Computed values

[DFT (LDA)] BaSr4Ca8 (C2/m): DOS within ~0.4 eV of E_F = 1.359 states/eV per atom
[GFN1-xTB (tight binding)] NbSe₇TeW₃ (P3m1, #156), phosphorus dopant on a selenium site (site 4 of 7), 1 of 21 replaced: DOS within ~0.4 eV of E_F = 0.410 states/eV per atom
[optB88-vdW] NbSnY (P4/nmm, #129), neutral niobium-on-yttrium antisite, cell size N_atoms = 24: DOS within ~0.4 eV of E_F = 0.806 states/eV per atom
[HISS] hP12-WB2 (P63/mmc), Mn substituting for W, 1 in 16: DOS within ~0.4 eV of E_F = 0.212 states/eV per atom
[HSEsol] TiPdTe4 (P-3m1), Co substituting for Pd, 1 in 4: DOS within ~0.4 eV of E_F = 0.326 states/eV per atom
[DFT-PBEsol] InNTi₂ MAX phase, palladium dopant on an indium site, 1 of 8 replaced: DOS within ~0.4 eV of E_F = 0.512 states/eV per atom
[optB88-vdW] Ge₄NiPt₄Ru (Amm2, #38), neutral missing germanium atom (next to 2 Ni, 4 Pt and 2 Ru), cell size N_atoms = 30: DOS within ~0.4 eV of E_F = 0.479 states/eV per atom
[BEEF-vdW] HfPd5Zn (P4/mmm), neutral Pd vacancy (12-fold site), 28-atom cell: DOS within ~0.4 eV of E_F = 0.414 states/eV per atom
[DFT-PBEsol] As₂La₂O₂PdZn (P-4m2, #115), tin dopant on an arsenic site, 1 of 8 replaced: DOS within ~0.4 eV of E_F = 0.335 states/eV per atom
[DFT (r2SCAN)] Rh₄RuV₃ (Amm2, #38), titanium dopant on a vanadium site (site 1 of 3), 1 of 12 replaced (remark: doubtful: the cells may be in different spin or electronic states, so their differences needn't come from the stated change): DOS within ~0.4 eV of E_F = 0.817 states/eV per atom, net magnetic moment of the simulation cell (spin only) = 8.969 μ_B
[DFT-PBEsol] tantalum carbide (I4/mmm, #139), at a (001) biaxial strain of -1.6%: DOS within ~0.4 eV of E_F = 0.300 states/eV per atom
[DFT-PBEsol] D019 Co₃W, aluminum dopant on a cobalt site, 1 of 18 replaced: DOS within ~0.4 eV of E_F = 0.826 states/eV per atom, net magnetic moment of the simulation cell (spin only) = 0.000 μ_B, largest local magnetic moment (spin contribution) = 0.000 μ_B
[r2SCAN+rVV10] fct CoPt, gallium dopant on a platinum site, 1 of 16 replaced: DOS within ~0.4 eV of E_F = 0.801 states/eV per atom, spin polarization ratio near the Fermi energy = -64.87 %, net magnetic moment of the simulation cell (spin only) = 38.33 μ_B, largest local magnetic moment (spin contribution) = 2.171 μ_B
[AM05] C₂Ca₂CoN₂ (C2/c, #15), copper dopant on a cobalt site, 1 of 4 replaced: DOS within ~0.4 eV of E_F = 0.247 states/eV per atom
[DFT-PBEsol] GeSiTi₂V₂ (P4mm, #99), molybdenum dopant on a vanadium site, 1 of 8 replaced: DOS within ~0.4 eV of E_F = 0.585 states/eV per atom
[HSE12s] AlCoTi (I4mm, #107), neutral missing cobalt atom, cell size N_atoms = 27: DOS within ~0.4 eV of E_F = 0.561 states/eV per atom
[DFT-PBEsol] Ga₃RuTb (Pm-3m, #221), copper dopant on a ruthenium site, 1 of 6 replaced: DOS within ~0.4 eV of E_F = 1.245 states/eV per atom, spin polarization ratio near the Fermi energy = -68.40 %, net magnetic moment of the simulation cell (spin only) = 35.15 μ_B, largest local magnetic moment (spin contribution) = 5.882 μ_B
[DFT (r2SCAN)] SnY₂Zn (P-1, #2): DOS within ~0.4 eV of E_F = 0.819 states/eV per atom
[HSE06+D3(BJ)] WVS2Se2 (P1), As substituting for S (site 4 of 4), 1 in 8 (remark: doubtful: the cell isn't fully relaxed): DOS within ~0.4 eV of E_F = 0.287 states/eV per atom
[DFT (r2SCAN)] O₆Ta₂Ti (P4₂/mnm, #136): DOS within ~0.4 eV of E_F = 0.396 states/eV per atom, spin polarization ratio near the Fermi energy = 44.03 %, largest local magnetic moment (spin contribution) = 0.942 μ_B
[DFT-PBEsol] CGe₁₄Sn (P3m1, #156), neutral missing tin atom, cell size N_atoms = 64: DOS within ~0.4 eV of E_F = 0.180 states/eV per atom
[hybrid DFT (HSE06)] AsP₂Sb₃Sc₆ (C2/m, #12), neutral antimony-on-phosphorus antisite, cell size N_atoms = 36: DOS within ~0.4 eV of E_F = 0.139 states/eV per atom
[AM05] InPd₃Sn₂ (Cmcm, #63): DOS within ~0.4 eV of E_F = 0.461 states/eV per atom
[DFT (r2SCAN)] Cu₉LaSr₂ (C2/m, #12), lithium dopant on a copper site (site 3 of 3), 1 of 27 replaced: DOS within ~0.4 eV of E_F = 0.505 states/eV per atom